1. ScTeS2 in P21/m: r2SCAN+D3(BJ) mixing energy relative to ScTe₃ and ScS₃ in the Cmcm structure -86.32 meV atom⁻¹